* Cu3Au-type PtNi3, As atom occupying a Pt lattice site (AsPt), 1 in 8: PBEsol substitution energy -0.44 eV
* Pt3Cu2Al10 [I4/mmm, #139], Zn atom occupying a Cu lattice site (ZnCu), 1 in 4: r2SCAN substitution energy 0.49 eV